Simulation summary

Q: What does r2SCAN+rVV10 give for Bi(OtBu)3 adsorbed on α-cristobalite SiO2(101) with 4.9 single silanols per nm² (molecular adsorption, coverage 0.61 nm⁻²) (remark: this method missed its lab check)?
A: The adsorption energy (negative if bound) is -1.67 eV.

Task: estimate the ωB97M-V//r2SCAN+rVV10 result for B2H6 adsorbed on H-terminated Si(111), with one H on each top Si atom (molecular adsorption, coverage 0.87 nm⁻²) (remark: not checked against measurements).
Answer: adsorption energy (negative if bound) -0.21 eV

Task: estimate the r2SCAN+rVV10 result for 2,2,6,6-tetramethyl-3,5-heptanedione (enol) adsorbed on hydroxylated monoclinic HfO2(-111), with 2.3 terminal OH and 2.3 bridging OH per nm² (molecular adsorption, coverage 0.57 nm⁻²) (remark: not checked against measurements; at best metastable, as a reacted form is lower in r2SCAN+rVV10).
Answer: adsorption energy (negative if bound) -1.75 eV

Q: What does RPBE-D3//r2SCAN+rVV10 give for MoF6 on a-Al2O3 with 7.2 F per nm² (molecular adsorption, coverage 0.90 nm⁻²) (remark: not checked against measurements; one small patch, and a learned potential made the glass; the surface is metastable, as it has a lower form; at best metastable, as a reacted form is lower in r2SCAN+rVV10)?
A: The adsorption energy (negative if bound) is -0.57 eV.